Computed values

[PBEsol] orthorhombic IrTiZr in No. 74: bulk elastic modulus = 190 GPa
[PBEsol] cubic AgSnY in No. 216: bulk elastic modulus = 79 GPa